BaCaPb2Sn4O12 (P4/mmm); DFT (PBEsol) (remark: doubtful: the cell and its end members may not have kept one structure); formation energy referenced to the P4/mmm phases of BaPbSn$_{2}$O$_{6}$ and CaPbSn$_{2}$O$_{6}$: 2.770 meV per atom